Computed values

crystal & symmetry & system & method & remark & highest Γ-point phonon frequency [cm^-1] \\
\hline
BNbO4 & F-43m & - & r2SCAN & without LO-TO splitting & 1134 \\
SrCa2As2 & P-3m1 & (0001) biaxial strain, ε = -1.2% & r2SCAN & without LO-TO splitting & 226 \\
ZrPt2S2Te4 & P3m1 & +0.75% biaxial strain in the (0001) plane & r2SCAN+rVV10 & without LO-TO splitting & 295 \\
InAl3P2As2 & Amm2 & +3.6% uniaxial strain parallel to [100] & PBEsol & without LO-TO splitting & 393 \\
MgScIrNi & F-43m & - & PBEsol & without LO-TO splitting & 316 \\
V3Cr & Immm & - & MACE-MPA-0 (machine-learned potential) & without LO-TO splitting & 303 \\
KGaSnS4 & I-4 & - & r2SCAN+D3(BJ) & without LO-TO splitting & 375 \\
VPd3 & Pm-3m & +2.25% uniaxial strain parallel to [111] & HSE06 & not the ground state; doubtful; without LO-TO splitting & 200 \\